Computed values

Task: estimate the r2SCAN result for the (0001) surface of SrYPd4In2 [P-6m2] (ending in half a plane of Sr over Pd).
Answer: mean in-plane tensile surface stress 0.5 N/m

Task: estimate the r2SCAN+rVV10 with HSE06 band edges result for a nickel-for-arsenic substitution (Ni_As) in orthorhombic CsAsSe2 [Pbca, #61] (in the growth that favours it most).
Answer: E_form at the VBM (q = +2) 2.11 eV, E_form at the VBM (q = +1) 1.68 eV, E_form at the VBM (q = 0) 1.58 eV, E_form at the VBM (q = -1) 2.11 eV, E_form at the VBM (q = -2) 3.99 eV and E_form at the VBM (q = -3) 6.54 eV

Q: What does r2SCAN+rVV10 with HSE06 band edges give for Cd on Te's site in MgCdTe2 [Pmc21] (site 2a at 0 0.16 0.63)?
A: The (2+/1+) CTL above the VBM is 1.12 eV, the (2+/1+) CTL below the CBM is 1.29 eV, the (1+/0) CTL above the VBM is 1.26 eV, the (1+/0) CTL below the CBM is 1.15 eV, the (0/1-) CTL above the VBM is 2.00 eV and the (0/1-) CTL below the CBM is 0.41 eV.

Task: estimate the r2SCAN+rVV10 result for the (103) tetragonal Sr4As2O surface [I4/mmm, #139] (terminated by a half layer of Sr, with As beneath).
Answer: energy separation of unfilled surface states below the conduction-band bottom 0.74 eV and mean in-plane tensile surface stress 0.1 N/m

Task: estimate the r2SCAN result for a configurationally random alloy of Cr0.031Sr0.969O [Fm-3m, #225].
Answer: mixing energy 17.1 meV atom⁻¹, enthalpic interaction parameter 1.132 eV per shared site, net spin magnetic moment per atom 0.06 Bohr magnetons per atom, D_calc 5.01 g/cc and unit-cell volume increase over the Vegard value 0.5 %

Task: estimate the r2SCAN result for the (101) orthorhombic PdTi martensite surface (Ti-terminated, with Ti beneath and, on the other side, Pd-terminated, with Pd beneath).
Answer: mean surface excess energy per unit area 1.94 J/m2 and azimuthally averaged mean surface stress (tensile > 0) 0.6 N/m

Q: What does r2SCAN give for a random alloy of Nb0.75V0.25 [Im-3m]?
A: The average Nb–Nb nearest-neighbor distance is 2.83 Å, the mean Nb–V NN distance is 2.78 Å and the average V–V nearest-neighbor distance is 2.71 Å.

Task: estimate the HSE06 result for a configurationally random alloy of CdSi0.65Sn0.35As2 [I-42d, #122].
Answer: calculated bandgap 1.03 eV